Task: estimate the rVV10 result for a (110) slab of CsCl-type MgRh (film thickness 4.4 Å) (remark: doubtful: it includes the strain energy of another functional's geometry).
Answer: surface energy 1.63 J/m2

Task: estimate the LDA result for RhPtAl2 (P4/mmm).
Answer: density of states within about 0.2 eV of the Fermi level 0.395 states/eV per atom and mean Fermi velocity 6.208 10⁵ m/s